Calculated properties

crystal & space group & case & theory & average DOS within approximately ±0.2 eV of the Fermi level [states/eV per atom] & energy relative to the unstrained structure [meV/atom] & ⟨σ∥⟩ (tension positive) [GPa] \\
\hline
Ir7Hg & Fm-3m & -0.5% biaxial strain in the (111) plane & r²SCAN & 0.959 & 1.531 & -3.310 \\